Calculations on interstitial H (H_i) in GaP (lowest-energy state along the hop path) with r2SCAN (remark: not checked against measurements) yield a lowest of the three principal elastic dipole components, charge -1, Fermi level pinned to the VBM (positive = lattice dilation) of -0.1 eV, an elastic dipole P_mid (intermediate eigenvalue, positive for outward expansion of the crystal), charge -1, EF = VBM of 2.0 eV and a largest elastic dipole eigenvalue at charge -1, Fermi energy at the valence-band maximum (positive if the lattice expands) of 2.0 eV.
With r2SCAN, we obtain for Ag at the Si position (Ag_Si) in 4H-SiC [P6_3mc] (most stable geometry for each charge state) (remark: not checked against measurements) a lowest principal elastic dipole moment at charge 0 (positive sign: defect expands the lattice) of 12.3 eV, a P2 (q = 0), elastic dipole tensor eigenvalue with P1 ≤ P2 ≤ P3 (positive for expansion) of 12.3 eV and a highest principal component of the elastic dipole tensor, P_max (charge state 0, positive for expansion of the host) of 12.6 eV.
With r2SCAN, we obtain for interstitial O (O_i) in Si (most stable geometry for each charge state) a lowest principal elastic dipole moment at charge 0 (positive sign: defect expands the lattice) of 2.4 eV, a P2 (q = 0), elastic dipole tensor eigenvalue with P1 ≤ P2 ≤ P3 (positive for expansion) of 2.4 eV and a highest principal component of the elastic dipole tensor, P_max (charge state 0, positive for expansion of the host) of 17.7 eV.
Calculations on a H–O defect pair (H_i–O_i) in β-Ga2O3 (most stable geometry for each charge state) with DD-r²SCAN (remark: the pair may not be bound; the supercell may bias an open shell's anisotropy; not checked against measurements) yield a lowest of the three principal elastic dipole components, charge +2, Fermi level pinned to the VBM (positive = lattice dilation) of 10.0 eV, an elastic dipole P_mid (intermediate eigenvalue, positive for outward expansion of the crystal), charge +2, EF = VBM of 14.4 eV and a largest elastic dipole eigenvalue at charge +2, Fermi energy at the valence-band maximum (positive if the lattice expands) of 20.0 eV.
With HSE06, we obtain for interstitial Rh (Rh_i) in GaN (most stable geometry for each charge state) (remark: not checked against measurements) a lowest principal elastic dipole moment at charge 0 (positive sign: defect expands the lattice) of 22.6 eV, a P2 (q = 0), elastic dipole tensor eigenvalue with P1 ≤ P2 ≤ P3 (positive for expansion) of 24.5 eV and a highest principal component of the elastic dipole tensor, P_max (charge state 0, positive for expansion of the host) of 27.4 eV.
With DD-r²SCAN, we obtain for Ni at the Al position (Ni_Al) in alpha-Al2O3 (most stable geometry for each charge state) (remark: the supercell may bias an open shell's anisotropy; not checked against measurements) a lowest of the three principal elastic dipole components, charge -1, Fermi level pinned to the VBM (positive = lattice dilation) of 2.3 eV, an elastic dipole P_mid (intermediate eigenvalue, positive for outward expansion of the crystal), charge -1, EF = VBM of 11.5 eV and a largest elastic dipole eigenvalue at charge -1, Fermi energy at the valence-band maximum (positive if the lattice expands) of 11.5 eV.
With DD-r²SCAN, we obtain for a B–H defect pair (B_Si–H_i) in β-Si3N4 (most stable geometry for each charge state) (remark: the pair may not be bound; not checked against measurements) a lowest of the three principal elastic dipole components, charge -2, Fermi level pinned to the VBM (positive = lattice dilation) of -8.3 eV, an elastic dipole P_mid (intermediate eigenvalue, positive for outward expansion of the crystal), charge -2, EF = VBM of -0.8 eV and a largest elastic dipole eigenvalue at charge -2, Fermi energy at the valence-band maximum (positive if the lattice expands) of 6.6 eV.
Calculations on interstitial Al (Al_i) in HfZrO4 [Pc] (chemically ordered alloy, most stable configuration on the diffusion path) with r2SCAN (remark: a rival form or path lies close; not checked against measurements) yield a lowest of the three principal elastic dipole components, charge +3, Fermi level pinned to the VBM (positive = lattice dilation) of 11.2 eV, an elastic dipole P_mid (intermediate eigenvalue, positive for outward expansion of the crystal), charge +3, EF = VBM of 17.0 eV and a largest elastic dipole eigenvalue at charge +3, Fermi energy at the valence-band maximum (positive if the lattice expands) of 38.5 eV.
Calculations on Cu at the La position (Cu_La) in hexagonal La2O3 [P-3m1] (most stable geometry for each charge state) with HSE06 (remark: not checked against measurements) yield a lowest principal elastic dipole moment at charge 0 (positive sign: defect expands the lattice) of -7.1 eV, a P2 (q = 0), elastic dipole tensor eigenvalue with P1 ≤ P2 ≤ P3 (positive for expansion) of -1.2 eV and a highest principal component of the elastic dipole tensor, P_max (charge state 0, positive for expansion of the host) of 3.2 eV.
Calculations on a Ga–Zn defect pair (Ga_Zn–Zn_Ga) in InGaZnO4 [P2/m] (cation-ordered cell, minimum-energy defect configuration for every charge state) with HSE06 (remark: not checked against measurements) yield a lowest principal elastic dipole moment at charge 0 (positive sign: defect expands the lattice) of -1.4 eV, a P2 (q = 0), elastic dipole tensor eigenvalue with P1 ≤ P2 ≤ P3 (positive for expansion) of 0.9 eV and a highest principal component of the elastic dipole tensor, P_max (charge state 0, positive for expansion of the host) of 1.5 eV.
With DD-r²SCAN, we obtain for Cl on O's site next to interstitial H in Cu2O [Pn-3m] (in its lowest form at each charge) (remark: the supercell may bias an open shell's anisotropy; not checked against measurements) a lowest of the three principal elastic dipole components, charge +1, Fermi level pinned to the VBM (positive = lattice dilation) of 4.0 eV, an elastic dipole P_mid (intermediate eigenvalue, positive for outward expansion of the crystal), charge +1, EF = VBM of 5.2 eV and a largest elastic dipole eigenvalue at charge +1, Fermi energy at the valence-band maximum (positive if the lattice expands) of 9.6 eV.
With HSE06, we obtain for Fe on Ti's site in anatase TiO2 [I41/amd] (in its lowest form at each charge) (remark: the supercell may bias an open shell's anisotropy; not checked against measurements) a lowest of the three principal elastic dipole components, charge -2, Fermi level pinned to the VBM (positive = lattice dilation) of 3.8 eV, an elastic dipole P_mid (intermediate eigenvalue, positive for outward expansion of the crystal), charge -2, EF = VBM of 11.8 eV and a largest elastic dipole eigenvalue at charge -2, Fermi energy at the valence-band maximum (positive if the lattice expands) of 11.8 eV.
With r2SCAN, we obtain for Mn at the Ti position (Mn_Ti) in C54 TiSi2 [Fddd] (remark: not checked against measurements) a P_min, lowest principal value of the elastic dipole tensor Pij (P > 0 for expansion) of -6.3 eV, a middle principal value of the elastic dipole tensor Pij (positive = expands the crystal) of -5.8 eV and a largest eigenvalue of the defect force-dipole tensor (positive when the defect expands the lattice) of -4.0 eV.
Calculations on Re at the Al position (Re_Al) in AlN (most stable geometry for each charge state) with r2SCAN (remark: not checked against measurements) yield a lowest of the three principal elastic dipole components, charge +1, Fermi level pinned to the VBM (positive = lattice dilation) of 4.4 eV, an elastic dipole P_mid (intermediate eigenvalue, positive for outward expansion of the crystal), charge +1, EF = VBM of 6.2 eV and a largest elastic dipole eigenvalue at charge +1, Fermi energy at the valence-band maximum (positive if the lattice expands) of 6.7 eV.
Calculations on interstitial Ar in HfO2 [Pca21] (in the lowest form on its migration path) with PBEsol (remark: not checked against measurements) yield a lowest principal elastic dipole moment at charge 0 (positive sign: defect expands the lattice) of 16.8 eV, a P2 (q = 0), elastic dipole tensor eigenvalue with P1 ≤ P2 ≤ P3 (positive for expansion) of 23.0 eV and a highest principal component of the elastic dipole tensor, P_max (charge state 0, positive for expansion of the host) of 32.7 eV.
With DD-r²SCAN, we obtain for a B–Si defect pair (B_C–Si_C) in diamond (C) (most stable geometry for each charge state) (remark: the pair may not be bound) a lowest of the three principal elastic dipole components, charge -1, Fermi level pinned to the VBM (positive = lattice dilation) of 31.3 eV, an elastic dipole P_mid (intermediate eigenvalue, positive for outward expansion of the crystal), charge -1, EF = VBM of 31.3 eV and a largest elastic dipole eigenvalue at charge -1, Fermi energy at the valence-band maximum (positive if the lattice expands) of 31.9 eV.